Simulation summary

Task: estimate the DFT-r2SCAN result for Ag<sub>2</sub>Ga<sub>4</sub>Al (space group #166).
Answer: silver 4d density of states at the Fermi energy per eV per silver atom 0.044, gallium 4s density of states at the Fermi energy per eV per gallium atom 0.094, gallium 4p density of states at the Fermi energy per eV per gallium atom 0.20 and aluminum 3p density of states at the Fermi energy per eV per aluminum atom 0.18

Task: estimate the DFT-r2SCAN result for Ca<sub>6</sub>PdAg<sub>3</sub> (space group #11).
Answer: main component V<sub>zz</sub> of the EFG tensor at Pd 5.60 ×10²¹ V/m², EFG asymmetry parameter η at the Pd site 0.38, abs(C<sub>Q</sub>) for Pd 89.4 MHz and highest pure quadrupole resonance frequency of palladium 26.1 MHz

Task: estimate the DFT-r2SCAN result for Hf<sub>4</sub>RuIr<sub>3</sub> (space group #139).
Answer: worst-axis ρ<sub>0λ</sub> 16.3 ×10⁻¹⁶ Ω m²

Q: What does DFT-r2SCAN give for TiAgB (space group #160)?
A: The spectral position of the reflectivity minimum is 450 nm and the R<sub>min</sub> at the reflectivity dip is 35 %.